DFT results

DD-PBE0 + transition-state theory with r2SCAN prefactors run on single hydrogen atom at an oxygen vacancy site in amorphous Ga-Sn-Zn oxide, cation ratio Ga:Sn:Zn = 1:2:4, site-averaged (remark: a learned potential made the glass; not checked against measurements) finished: log10 k_hop(100 °C) in s⁻¹, minimum-Ea H migration between metal cations, defect charge +1 = -7.7, log10 k_hop(250 °C) in s⁻¹, minimum-Ea H migration between metal cations, defect charge +1 = -1.7, log10 k_hop(400 °C) in s⁻¹, minimum-Ea H migration between metal cations, defect charge +1 = 1.6
DD-PBE0 + transition-state theory with r2SCAN prefactors run on O vacancy binding two H atoms in amorphous Ga-Zn-O (Ga:Zn = 2:1), site-averaged (remark: a learned potential made the glass; not checked against measurements) finished: log10 k_hop(100 °C) in s⁻¹, minimum-Ea H migration between metal cations, defect charge 0 = 1.5
HISS + transition-state theory with r2SCAN prefactors run on interstitial Cl in a non-crystalline In-Ga-Zn mixed oxide (In:Ga:Zn = 10:1:1 by moles of metal), site-averaged (remark: a learned potential made the glass; not checked against measurements; a lower hop is often missed; one hop doesn't show how mobile it is) finished: log10(rate/s⁻¹) of the lowest-barrier Cl hop to a new site, q = -1, T = 100 °C = -12.8, log10(rate/s⁻¹) of the lowest-barrier Cl hop to a new site, q = -1, T = 250 °C = -5.3, log10(rate/s⁻¹) of the lowest-barrier Cl hop to a new site, q = -1, T = 400 °C = -1.1
DD-PBE0 + transition-state theory with r2SCAN prefactors run on interstitial H in a non-crystalline In-W-Zn mixed oxide (In:W:Zn = 3:1:2 by moles of metal), site-averaged (remark: a learned potential made the glass; not checked against measurements; in r2SCAN it would probably ionise first at some sites) finished: log10 k_hop(100 °C) in s⁻¹, minimum-Ea H migration between metal cations, defect charge -1 = 1.1, log10 k_hop(250 °C) in s⁻¹, minimum-Ea H migration between metal cations, defect charge -1 = 4.5, log10 k_hop(400 °C) in s⁻¹, minimum-Ea H migration between metal cations, defect charge -1 = 6.4
HSE06 + transition-state theory with r2SCAN prefactors run on oxygen vacancy in amorphous indium–gallium oxide (In:Ga atomic ratio 3:1), site-averaged (remark: a learned potential made the glass; not checked against measurements; leaves out hops that are too fast for the theory, which lowers the mean) finished: log10(k/s⁻¹) for the lowest-barrier vacancy jump at 100 °C, q = +2 = 5.8
DD-PBE0 + transition-state theory with r2SCAN prefactors run on F interstitial in amorphous Ga2O3, site-averaged (remark: a learned potential made the glass; not checked against measurements; a lower hop is often missed; one hop doesn't show how mobile it is) finished: log10(rate/s⁻¹) of the lowest-barrier F hop to a new site, q = -1, T = 100 °C = -0.4, log10(rate/s⁻¹) of the lowest-barrier F hop to a new site, q = -1, T = 250 °C = 3.4, log10(rate/s⁻¹) of the lowest-barrier F hop to a new site, q = -1, T = 400 °C = 5.5
HSE06 + transition-state theory with r2SCAN prefactors run on interstitial H in amorphous In-Si-Zn oxide (In:Si:Zn = 3:1:2), mean over sites (remark: a learned potential made the glass; not checked against measurements) finished: order of magnitude (log10) of the per-second rate at which the proton moves to another O by its lowest-barrier hop at 100 °C, charge state +1 = 4.9, order of magnitude (log10) of the per-second rate at which the proton moves to another O by its lowest-barrier hop at 250 °C, charge state +1 = 7.3, order of magnitude (log10) of the per-second rate at which the proton moves to another O by its lowest-barrier hop at 400 °C, charge state +1 = 8.7
HSE06 (relaxed in HSE06) + transition-state theory with r2SCAN prefactors run on oxygen vacancy in amorphous indium–tin oxide (In:Sn atomic ratio 5:1), site-averaged (remark: a learned potential made the glass; not checked against measurements) finished: log10(k/s⁻¹) for the lowest-barrier vacancy jump at 100 °C, q = +2 = 3.1, log10(k/s⁻¹) for the lowest-barrier vacancy jump at 250 °C, q = +2 = 5.9, log10(k/s⁻¹) for the lowest-barrier vacancy jump at 400 °C, q = +2 = 7.4